Calculated properties

B3LYP gives HgCdGeSe₄ (I4̄) a theoretical largest eigenvalue gap in the neighborhood of the Fermi level of 1.857 eV and a theoretical E_LUMO − E_HOMO of 1.857 eV.
r2SCAN meta-GGA gives a (110) slab of NiPt₂Co (Pmm2) (4.3 Å slab) a density of states within about 0.2 eV of the Fermi energy of 0.975 states/eV per atom, a spin polarization near the Fermi level of -60.66 % and a max. atomic spin moment ms of 2.300 μ_B.
r2SCAN meta-GGA predicts that the (110) surface of NiCuAl2 (P4/mmm) (6.1 Å film) has a density of states within about 0.2 eV of the Fermi energy of 0.407 states/eV per atom.
PET-OMAD-S (machine-learned potential) predicts that Tl5In3Te4 (P3m1) has a volume of 32.0 Å3/atom.
rVV10 gives Si on the Se site (site 3 of 4) in 6R-tantalum diselenide (R3m) (1 out of 16) an energy of substitution of 2.44 eV.
PET-OMat-S (machine-learned potential) gives FeCoNi3 (P3m1) a bulk modulus B of 160 GPa.
DFT (PBEsol) gives a (110) slab of Cu₄NiRh (P4/mmm) (5.4 Å slab) a magnetic moment per atom of 0.11 μB/atom.
MACE-MPA-0 (machine-learned potential) predicts that the (100) surface of CaNiSiGe2 (I4mm) (8.4 Å film) has an E_surf of 0.73 J m-2.
DFT-LDA predicts that WTa₃Ca₃N₇Cl (R3m) (pair in the far arrangement) has a density of states within about 0.4 eV of the Fermi energy of 0.290 states/eV per atom.
HISS predicts that a free-standing 2D crystal of uranyl fluoride (R3̄m) (1-layer slab) has an ionization energy of 11.30 eV.
HSE06 hybrid DFT predicts that the neutral In vacancy (5-fold site) in In₄Rb (I4/mmm) (25-site supercell) has a density of states within about 0.4 eV of the Fermi energy of 0.354 states/eV per atom.
r2SCAN+D3(BJ) predicts that GeSSe (P2₁/c) (remark: doubtful: it includes the strain energy of another functional's geometry) has an E_f of -0.38 eV/atom.
DFT (PBEsol) predicts that a (001) slab of AgAu (Pmma) (5.0 Å slab) has a density of states within about 0.2 eV of the Fermi energy of 0.249 states/eV per atom.
r2SCAN meta-GGA gives a neutral Pt-on-Cu antisite in Al₆CuPt₂ (Immm) (36-site supercell) a mean outward NN displacement Δr around the defect of 0.035 Å and a largest atomic shift in the host crystal of 0.040 Å.
DFT (PBEsol) predicts that Ag on the Ru site in Al₄Ni₂RhRu (P4/mmm) (1 out of 4) has a density of states within about 0.4 eV of the Fermi energy of 0.453 states/eV per atom.
HISS predicts that Ba2BiNbO6 (C2/m) has an effective mass of electrons of 0.51 m_e.